First-principles data

1. NH₂/NH-terminated a-Si₃N₄ with 5.2 HF/nm² adsorbed (rearranged structure), removal of one surface atom as NH3(g), 1.16 nm² slab cell: RPBE//r2SCAN+rVV10 (remark: not checked against measurements; a rebuilt layer, which a real surface needn't reach; an upper bound; one patch of a glass that a learned potential made) lowest removal energy found among the sites, with any ligands supplied by the surface 0.11 eV
2. Cl-covered RuAl(110) at a coverage of 16.0 Cl atoms/nm², starting from the clean surface, removal of one surface atom as Ru(g), 1.00 nm² slab cell: rev-vdW-DF2//r2SCAN+rVV10 (remark: not checked against measurements; a rebuilt layer, which a real surface needn't reach; an upper bound; r2SCAN+rVV10's magnetism here may be an artefact) lowest removal energy found among the sites, with any ligands supplied by the surface 7.07 eV
3. GaN (0001) face bearing H₂O on one in four first-layer Ga atoms and OH on all the others, once it has adsorbed 5.7 HF/nm², removal of one surface atom as NH3(g), 1.05 nm² slab cell: RPBE//r2SCAN+rVV10 (remark: not checked against measurements; a rebuilt layer, which a real surface needn't reach; an upper bound; the polar slab has an unscreened field; the starting surface has a lower form) lowest removal energy found among the sites, with any ligands supplied by the surface 1.13 eV
4. initially bare Cu(110), after adsorbing 2.8 Cl per nm², removal of one surface atom as CuCl(g), 0.72 nm² cell: RPBE//r2SCAN+rVV10 (remark: not checked against measurements; an upper bound) lowest removal energy found among the sites, with any ligands supplied by the surface 2.77 eV
5. F-covered Si(100) at 1.7 F atoms/nm², starting from the clean p(2×2) buckled-dimer surface, removal of one surface atom as SiF2(g), 1.18 nm² slab cell: HSE06//r2SCAN+rVV10 (remark: not checked against measurements; an upper bound) lowest removal energy found among the sites, with any ligands supplied by the surface 4.72 eV
6. amorphous HfO₂ with 2.5 HCl nm⁻² adsorbed on the clean surface, removal of one surface atom as H2O(g), 1.20 nm² slab cell: r2SCAN+rVV10 (remark: not checked against measurements; a rebuilt layer, which a real surface needn't reach; an upper bound; one patch of a glass that a learned potential made) lowest removal energy found among the sites, with any ligands supplied by the surface 1.50 eV
7. rearranged form of fluorinated β-Ga2O3(010), with terminal F and bridging F, after replacing 1.5 O per nm² by 2 F each, removal of one surface atom as GaF3(g), 1.37 nm² cell: rev-vdW-DF2//r2SCAN+rVV10 (remark: not checked against measurements; an upper bound) lowest removal energy found among the sites, with any ligands supplied by the surface 2.54 eV
8. α-quartz SiO₂(0001) with a geminal silanol density of 9.7 nm⁻², after 3.5 nm⁻² of surface OH was swapped for F, removal of one surface atom as SiF4(g), 1.44 nm² slab cell: r2SCAN+rVV10 (remark: not checked against measurements; an upper bound) lowest removal energy found among the sites, with any ligands supplied by the surface 8.19 eV
9. initially bare monoclinic ZrO2(-111), after adsorbing 5.3 HF per nm², removal of one surface atom as H2O(g), 1.33 nm² cell: RPBE//r2SCAN+rVV10 (remark: not checked against measurements; a rebuilt layer, which a real surface needn't reach; an upper bound) lowest removal energy found among the sites, with any ligands supplied by the surface 0.62 eV
10. OH-passivated 4H-SiC(0001) (one ligand per surface Si) with 1.0 Si–OH sites per nm² converted to Si–Cl, removal of one surface atom as SiCl(g), 0.98 nm² slab cell: r2SCAN+rVV10 (remark: not checked against measurements; an upper bound; on the hexagonally stacked one of this polytype's two terraces; the starting surface has a lower form) lowest removal energy found among the sites, with any ligands supplied by the surface 9.39 eV
11. Cl-covered Ge(100) at 1.6 Cl atoms/nm², starting from the clean p(2×2) buckled-dimer surface, removal of one surface atom as GeCl2(g), 1.28 nm² slab cell: HSE06//r2SCAN+rVV10 (remark: not checked against measurements; an upper bound) lowest removal energy found among the sites, with any ligands supplied by the surface 3.48 eV
12. clean (110) surface of rutile-phase TiO₂ following HBr adsorption to a coverage of 5.2 molecules/nm², removal of one surface atom as TiBr4(g), 1.15 nm² slab cell: HSE06//r2SCAN+rVV10 (remark: not checked against measurements; an upper bound; its electronic state is in doubt; sensitive to the slab's thickness) lowest removal energy found among the sites, with any ligands supplied by the surface -0.08 eV